WC run on Y₄LuP₅ (space group I4/m), +1% equibiaxial strain in (001) finished: electronic density of states near the Fermi level (within about 0.2 eV) = 0.111 states/eV per atom